{"compound": "monoclinic CaCu2Au2Al8", "space_group": "C2/m", "method": "DFT-r2SCAN", "mean distance from Cu to its 10 nearest neighbours [Å]": 2.653, "mean distance from Au to its 10 nearest neighbours [Å]": 2.691}
{"compound": "CaCuAu3Al8", "space_group": "C2/m", "method": "DFT-r2SCAN", "mean distance from Cu to its 10 nearest neighbours [Å]": 2.657, "mean distance from Au to its 10 nearest neighbours [Å]": 2.728}